First-principles data

Calculations on an added C atom (bonded to 2 O at 1.25 to 1.30 Å and 1 In at 2.17 Å; 0.4 Å into the amorphous Al2O3 from the interface) at C on O's site with added H (charge +5; 0.7 Å into the amorphous In3GaZn2O8 from the interface) in a stack of a-Al₂O₃ on a-In₃GaZn₂O₈ with HSE06 (remark: one small model of the interface; includes a wider rearrangement of the stack; an unsure alignment; atoms move off their sites) yield a ground-state intrinsic atomic orbital (IAO) charge on the carbon atom of 0.35 e. Calculations on Fe on Ga's site at the Sb core of the 90° Shockley partial in GaSb (space group #216) (Burgers vector 1/6⟨112⟩, line along ⟨110⟩, glide plane (111), core structure: glide set, with the double-period reconstruction, one defect per 17.3 Å of line) with dielectric-dependent r2SCAN hybrid on r2SCAN geometries (remark: the same calculation in r2SCAN missed its lab check in Si; includes the potential of a charged line, which depends on the cell; an electronic state is unsure) yield a segregation energy to the dislocation for charge state -1, sign chosen so that positive means attraction of 0.62 eV.